Calculated properties

Ti3Co5Al2 [P4/mmm] by SevenNet-0 (machine-learned potential) -> elastic constant C44 74.11 GPa, Poisson's ratio (Hill average) 0.346, longitudinal speed of sound in a polycrystal 6.019 km/s, transverse speed of sound in a polycrystal 2.923 km/s, elastic Debye temperature 419.6 K
AlGaZn$_3$N$_4$ [Cc, no. 9], neutral v$_\text{Ga}$, 36-atom supercell by r²SCAN+rVV10 -> net spin moment of the cell 3 μB, largest spin moment on one atom 0.618 μB
AlGa$_5$Mg$_6$ [Immm, no. 71], neutral v$_\text{Ga}$ (site 3 of 3), 36-atom supercell by DFT-PBEsol -> density of states within about 0.4 eV of the Fermi level 0.379 states/eV per atom
AlPtLaSi$_2$(100) surface [I4mm, no. 107], 6.5 Å thin film by r²SCAN+SOC -> density of states within about 0.2 eV of the Fermi level 0.435 states/eV per atom
Rb$_3$KCl$_8$F$_4$ [I4/mmm, no. 139] by rSCAN (remark: doubtful: it includes the strain energy of another functional's geometry) -> formation energy -1.52 eV per atom
Bi$_3$Te$_2$S [P-3m1, no. 164] by HSE06+D3(BJ) -> computed gap between filled and empty levels 0.039 eV
HfBaAs$_2$ [P6$_3$/mmc, no. 194] by PET-OMat-S (machine-learned potential) -> volume 26.8 Å³ per atom
Cu$_2$Os$_2$LaC [P4/mmm, no. 123] by r²SCAN+SOC -> density of states within about 0.4 eV of the Fermi level 0.624 states/eV per atom